First-principles data

| compound | space group | case | method | computed band gap [eV] |
|---|---|---|---|---|
| TiCu2 | - | slab cut parallel to the (10-10) plane, approximately 7 Å thick, with Ag on the outermost Cu sites | hybrid DFT (HSE06) | 0.0 |
| Rb2LiRhH6(11-20) surface | P-3m1 | thickness t = 8.9 Å | hybrid DFT (HSE06) | 3.5 |
| H2P2ZrO6 | P-3 | two-dimensional structure, 1 monolayer | HISS | 7.6 |
| Sr4SeTe3 | Cmmm | - | HSEsol | 2.4 |
| V2Rh3(010) surface | Immm | thickness t = 3.6 Å | DFT (r2SCAN) | 0.0 |
| Li3SbO4 | P2/c | - | hybrid DFT (HSE06) | 5.2 |
| PbCu2O3 | Cmmm | - | PBEsol+DMFT | 1.2 |
| Ti2Nb3N5(110) surface | I4/mmm | thickness t = 8.6 Å | DFT-LDA | 0.0 |
| CaCu4P2(001) surface | P4_2/mnm | thickness t = 9.4 Å | DFT (PBEsol) | 0.0 |
| Ir2PtNiAl4 | P4mm | - | DFT (r2SCAN) | 0.0 |
| Co2ZnGe(110) surface | P4/mmm | thickness t = 4.0 Å | HISS | 0.0 |
| Y2Rh2Zn | C2/c | - | hybrid DFT (HSE06) | 0.0 |